compound	symmetry	system	functional	remark	result
hydrogen interstitial defect in amorphous In-Ga-Zn oxide of metal composition In:Ga:Zn = 2:1:1	-	realization no. 7 of the 171-atom cell	HISS	a learned potential made the glass; the activation energy is too high, to judge by measurements	long-range migration barrier from the deepest site (charge +1) 1.15 eV
ZrSSe (S-Zr-Se from the top) on GaSe in the AbbA CaB stacking	-	site order bottom to top, uppercase = anion, coherently strained layers	optB86b-vdW	not checked against measurements; sensitive to the choice of valence shells	energy relative to AbbA BcA stacking 13.63 meV per unit cell; interlayer spacing between the facing atomic planes 3.182 Å
reaction RhCp(CO)2* → RhCp(CO)* + CO* on Rh(211)	-	-	harmonic transition-state theory on optB88-vdW//rev-vdW-DF2	the same calculation in rev-vdW-DF2 missed its lab check on barriers; an adsorbate's ring lies on the surface, and has nearly left its metal; the path may not begin at the reactant's pose; it probably has a faster way to split	log10 of the backward rate constant in s⁻¹ (300 °C, per site at unit coverages) 8.9
Si-rich a-SiN:H (13% H) containing one added Ag atom	-	net charge +1, mean of the cells	DFT (r2SCAN)	the glass is a bond-switching model	net spin moment (at the start of migration) 0.0 μB; distance from Ag to its nearest atom (at the start of migration) 1.90 Å; strain energy of the glass (at the start of migration) 0.32 eV
amorphous Ga-Zn-O with Ga:Zn = 1:2	-	O atom (neighbours Ga at 1.84 Å (which has 4 O), Zn at 1.89 Å (4 O), Ga at 1.90 Å (4 O); 2.04 Å from the defect) at an O vacancy (charge +2; the missing O was bonded to 1 Ga and 2 Zn; nearest metals Zn at 1.9 Å, Ga at 2.2 Å, Zn at 2.6 Å, Ga at 3.2 Å and Ga at 3.9 Å), convolved with a 1 eV broadening function, energies calibrated on the observed peak of ZnO	r2SCAN with a full core hole	such values missed their lab check; a learned potential made the glass; includes a lasting rearrangement of the glass	onset of the O K-edge absorption (where the cross-section reaches 0.25 Mb) 532.57 eV; centroid of the O K-edge absorption (over 528 to 548 eV) 538.63 eV; peak energy of the O K-edge absorption (the only peak) 535.1 eV
RhCl adsorbed on Si-terminated MnP-type RhSi(011) (axes b < a < c) precovered with 7.6 Cl per nm²	-	1.58 nm² cell	optB88-vdW//rev-vdW-DF2	the same calculation in rev-vdW-DF2 missed its lab check on clean surfaces; the surface itself rearranges; the layer rearranges into a higher form than its reference, and a lower one may exist; an adsorbed state may be short-lived	change in adsorption energy from the clean surface (positive if weaker) 0.95 eV
ordered Mg0.75Cd0.25Te	#215	titanium interstitial, chemically ordered alloy	hybrid DFT (HSE06)	a lower state may be missing; spin-orbit coupling matters here, and is left out; less sure for a partly filled d or f shell; a charge may not be stable; the host's gap may be too narrow; this method missed its lab check	transition level above valence band (+3/+2) 0.04 eV; transition level below conduction band (+3/+2) 2.71 eV
bare Al(111)	-	O atom (in C4O4W; bonded to C; one of 4 alike) of the adsorbed product of the step W(CO)5* → W(CO)4* + CO* (earlier: W(CO)6 dissociates at its bond to CO), coverage 0.91 per nm²	r2SCAN on r2SCAN+rVV10 geometries	the product may have lower forms; a charge-transfer final state, so the main line may lie higher	Bader charge of O (with the core hole, counting its charge) -0.73 e; adsorbate's gain of Bader electrons with the core hole (which overstates the charge transfer) 0.96
chlorine-terminated m-HfO2(-111) with a Cl surface density of 9.2 nm⁻²	-	reaction Hf(OH)* + Cl* + H2O(g) → Hf(OH)2* + HCl(g) at a top Hf atom (originally bonded to 4 O and 3 Cl), 1.31 nm^2 surface supercell	r2SCAN+rVV10	not checked against measurements; a state may be metastable; includes the strain of a crowded layer; may include a rearrangement of the surface	reaction energy of the ligand's uptake -0.23 eV
interstitial O near the interfaces of the ZrO2/SiO2 stack on Si(001)	-	1.5 Å into the amorphous SiO2 from interface 3, the second interface of SiO2 with ZrO2, bonded to 1 O + 1 Si at charge 0, bonded to 2 Si at charge -2	hybrid DFT (HSE06)	one site in one model; one charge is only metastable; not converged with the cell's size; this method missed its lab check; includes rebonding	mass-weighted displacement ΔQ between the charge states (0/-2) 16.5 amu^½ Å
ordered Hf0.5Zr0.5O2	#7	chromium-for-hafnium substitution, polar orthorhombic phase, Hf and Zr in alternate (001) planes, charge 0, spin 1, about C1 symmetry, nucleus: O with 1 Cr at 1.79 Å, 1 Hf at 2.32 Å and 1 Zr at 2.32 Å, 1.79 Å from the atom with the most spin	hybrid DFT (HSE06)	-	isotropic ¹⁷O hyperfine coupling a 5.26 MHz; axial ¹⁷O hyperfine coupling b (A∥ = a + 2b) -7.82 MHz; quadrupole coupling eQVzz/h of ¹⁷O 4.34 MHz; field-gradient asymmetry η 0.38; net spin on the atom (in its Voronoi cell) -0.058 electrons; net s spin on the atom (in its PAW sphere) -0.002 electrons
the gas-phase protolysis Mo(OH)2Cl2 + H2O → Mo(OH)3Cl + HCl	-	-	ωB97X-D3(BJ)	-	Mo-O distance (new bond in the first product) 1.87 Å; Mo-O Mayer bond order (new bond in the first product) 0.99; Hirshfeld charge on the Mo in the first product 0.83 e; H-Cl distance (new bond in the second product) 1.28 Å; H-Cl Mayer bond order (new bond in the second product) 0.99
protonolysis reaction Zr(NH2)Cl3(g) + NH3(g) → Zr(NH2)2Cl2(g) + HCl(g)	-	-	transition-state theory with Eckart tunneling on CCSD(T)//ωB97X-D3(BJ)	the same calculation in ωB97M-V missed its lab check on rates; a lower saddle may exist; its basis overbinds saddles with such heavy atoms, so the barrier is probably too low	log10 of the rate constant in cm³ molecule⁻¹ s⁻¹ (100 °C, high-pressure limit) -25.3; log10 of the rate constant in cm³ molecule⁻¹ s⁻¹ (200 °C, high-pressure limit) -22.8; log10 of the rate constant in cm³ molecule⁻¹ s⁻¹ (300 °C, high-pressure limit) -21.2; log10 of the rate constant in cm³ molecule⁻¹ s⁻¹ (400 °C, high-pressure limit) -20.0
fluorite calcium fluoride	-	complex of a fluorine vacancy and a sodium-for-calcium substitution, minimum-energy configuration at every charge state	DFT (r2SCAN)	the supercell may bias an open shell's anisotropy; not checked against measurements	slope of the formation energy with tensile biaxial strain in the (001) plane (charge +1, Fermi level at the valence band top, minimum over orientations) -55 meV/%; slope of the formation energy with tensile biaxial strain in the (001) plane (charge +1, Fermi level at the valence band top, maximum over orientations) 20 meV/%; slope of the formation energy with tensile strain under uniaxial stress along [110] (charge +1, Fermi level at the valence band top, minimum over orientations) -19 meV/%; slope of the formation energy with tensile strain under uniaxial stress along [110] (charge +1, Fermi level at the valence band top, maximum over orientations) 13 meV/%
germanium (Ge)	-	tantalum substitutional	r2SCAN with HSE06 band edges	an unsure finite-size correction; this method missed its lab check on levels	zero phonon line (electron capture at charge 0) 0.45 eV
hexagonal lanthanum(III) oxide	#164	chromium-for-lanthanum substitution, charge -2, spin 5/2, about C1 symmetry, nucleus: O with 4 La at 2.33 to 2.65 Å, 2.89 Å from the atom with the most spin	r2SCAN on HSE06 geometries	this charge is never the stable one; the ground state is unsure; in a test radical the isotropic part was over 25% off the all-electron value	isotropic ¹⁷O hyperfine coupling a -5.04 MHz; axial ¹⁷O hyperfine coupling b (A∥ = a + 2b) -1.22 MHz
aluminum nitride (AlN)	-	zinc-for-aluminum substitution, charge 0, spin 1/2, about C3v symmetry, nucleus: N with 4 Al at 1.89 to 1.90 Å, 2.92 Å from the atom with the most spin, mean of 3 alike	hybrid DFT (HSE06)	-	isotropic ¹⁴N hyperfine coupling a 2.56 MHz; axial ¹⁴N hyperfine coupling b (A∥ = a + 2b) 2.45 MHz; quadrupole coupling eQVzz/h of ¹⁴N 0.27 MHz; field-gradient asymmetry η 0.22; net spin on the atom (in its Voronoi cell) 0.043 electrons; net s spin on the atom (in its PAW sphere) 0.002 electrons
H/β-Si3N4(10-10) (3.0 adatoms per nm² on the initially bare surface)	-	removal of one surface atom as NH3(g), 1.32 nm^2 surface supercell	RPBE//r2SCAN+rVV10	not checked against measurements; a rebuilt layer, which a real surface needn't reach; an upper bound	removal energy (at the easiest site found, with any ligands taken from the surface) 4.29 eV
the reaction SiHBr2* → SiHBr* + Br* on Si-terminated tetragonal WSi2(112)	-	-	harmonic transition-state theory on optB88-vdW//rev-vdW-DF2	the same calculation in rev-vdW-DF2 missed its lab check on barriers; no saddle, as the path falls straight to the products	log10 of the forward rate constant in s⁻¹ (200 °C) 9.8; log10 of the forward rate constant in s⁻¹ (300 °C) 10.2; log10 of the forward rate constant in s⁻¹ (400 °C) 10.5
Na2Si2O5 in the amorphous state	-	one H2 molecule	rev-vdW-DF2 on r2SCAN+rVV10 geometries	not checked against measurements; a learned potential made the glass	solution energy at the lowest site (from the free gas, negative if bound, median over 5 cells) -0.10 eV
H-terminated Si(100)-(2×1) (one H per dimer atom) after addition of 3.4 HF per nm²	-	recoil ejection of F from the surface, outermost F atom with 1 F-Si bond to the surface, recoil along the outward surface normal, 1.18 nm² cell, 0 K	DFT (r2SCAN)	this method missed its lab check on differences between elements' cohesive energies	frozen-atom removal energy (to take neutral F far away with every atom frozen) 6.74 eV
clean Si0.25Ge0.75(001) with the 2×1 reconstruction	-	band of the antisymmetric C-H stretch of CH3 bonded to Si (2 modes per cell) at the reacting site after the step SiH3CH3(g) → SiH2CH3* + H* (at the two atoms of one dimer (bare Si and bare Si)), supercell cross-section 2.5 nm²	rev-vdW-DF2	the product may have lower forms	harmonic wavenumber (intensity-weighted mean) 3012 cm-1
P21/c monoclinic phase of ZrO2 with Ti dopants occupying 12.5% of cation sites	-	Zr28Ti4O64 SQS supercell, one configuration, matched to the polar phase's (111) plane at -2% biaxial strain, own lowest-energy orientation	HSE06 on r2SCAN+rVV10 geometries	not checked against measurements; the monoclinic phase is strongly distorted	highest filled level relative to the polar Pca21 film's (aligned at the anions) -0.17 eV; lowest empty level relative to the polar Pca21 film's (aligned at the anions) 0.04 eV
product complex of the vapor-phase ligand redistribution WO2Cl2 + In(CH3)3 → WO2(CH3)Cl + In(CH3)2Cl	-	singlet spin state	PW6B95-D3(BJ)//ωB97X-D3(BJ)	not checked against measurements	enthalpy at 298 K relative to the separated reactants -123.7 kJ/mol
amorphous Ga-Zn oxide (Ga:Zn = 1:1)	-	O atom (neighbours Ga at 1.82 Å (which has 3 O), Zn at 1.90 Å (4 O), Ga at 1.96 Å (5 O); 3.02 Å from the defect) at an O vacancy holding one H (charge 0; as H on metal; the missing O was bonded to 1 Ga and 3 Zn; nearest metals Zn at 1.8 Å, Zn at 1.9 Å, Ga at 1.9 Å, Ga at 2.9 Å and Zn at 3.0 Å)	DFT (r2SCAN)	a learned potential made the glass; it may ionize in a larger cell; this form is never the stable one in HSE06	net s spin on the atom (in its PAW sphere) 0.007 electrons; net p spin on the atom (in its PAW sphere) 0.042 electrons
shorted metal-ferroelectric-metal structure of Pca2_1 Hf0.5Zr0.5O2(001) with W(110) as top and bottom electrodes	-	8 cation layers thick, ordered alloy, bcc W strained to match the film, abrupt single-domain model, polarization referenced to cubic fluorite, 1/2 F added per outermost cation at the top interface	TASK on r2SCAN+rVV10 geometries	not checked against measurements; such voltages were far off in lab checks, mostly with the wrong sign	built-in voltage (top electron barrier minus bottom, at zero displacement field) -0.03 V
bixbyite-structure In2O3(111) fluorinated to 3.4 F per nm²	-	ligand transfer F* + SiBr4 → Br* + SiFBr3, which hands Br to a top In atom (originally bonded to 3 O and 3 F), 1.78 nm^2 surface supercell	transition-state theory on RPBE//r2SCAN+rVV10	r2SCAN+rVV10 missed its lab check on barriers; a higher saddle may lie on the way; a lower path may exist; the barrier may be largely the molecule's release from another site	log10 of the rate of crossing the barrier in s⁻¹ (from the gas at 1 Torr, per free site, 150 °C) -20.1; log10 of the rate of crossing the barrier in s⁻¹ (from the gas at 1 Torr, per free site, 250 °C) -16.2; log10 of the rate of crossing the barrier in s⁻¹ (from the gas at 1 Torr, per free site, 350 °C) -13.4
isolated Ge adatom on single-layer WSe2	-	-	transition-state theory on rev-vdW-DF2 with r2SCAN+rVV10's prefactor	the same calculation in r2SCAN+rVV10 missed its lab check on barriers	rate per path of hopping in the easiest direction (25 °C) 7.6e+06 s⁻¹; rate per path of hopping in the easiest direction (100 °C) 7.3e+07 s⁻¹; rate per path of hopping in the easiest direction (250 °C) 9.7e+08 s⁻¹; rate per path of hopping in the easiest direction (400 °C) 4.1e+09 s⁻¹
gaseous Hf(NHMe)(NMe2)3	-	name: tris(dimethylamido)(methylamido)hafnium	ωB97M-V//ωB97X-D3(BJ)	-	change in the cation's energy on relaxing from the neutral's geometry -0.61 eV
Co atom inserted into amorphous MgAl2O4	-	net charge +1, mean of the cells	DFT (r2SCAN)	a learned potential made the glass	Bader charge of Co (at the start of migration) 0.71 e; net spin moment (at the start of migration) 2 μB; distance from Co to its nearest atom (at the start of migration) 2.02 Å; strain energy of the glass (at the start of migration) 0.77 eV
rhombohedral perovskite lanthanum aluminum oxide	-	complex of a hydrogen interstitial and a strontium-for-lanthanum substitution, minimum-energy configuration at every charge state	HSEsol	rough, as the host's stress is far from linear; the pair may not be bound; depends on the cell's size; not checked against measurements	pressure coefficient of the transition level's height above the valence band (0/-2) 12 meV/GPa; pressure coefficient of the transition level's depth below the conduction band (0/-2) -23 meV/GPa
surface-hydroxylated anatase TiO2(001) (4.7 OH_t/nm²)	-	surface O atom (bonded to 2 Ti, and to Hf of the adsorbate; 1.1 Å below the adsorbate-free surface's top heavy atom) beside intact adsorbed HfCl4, θ = 0.78 nm⁻²	r2SCAN ΔSCF on r2SCAN+rVV10 geometries	its lab check passed, but had no case like this; the real surface's full reconstruction is left out	core-level O 1s binding energy (from the vacuum level of the adsorbate-free surface, calibrated to one measured line) 535.87 eV; core-level O 1s binding-energy shift (relative to the substrate's own line) 0.22 eV; initial-state part of the O 1s shift (relative to the substrate's own line) 0.02 eV; final-state (screening) part of the O 1s shift (relative to the substrate's own line) 0.20 eV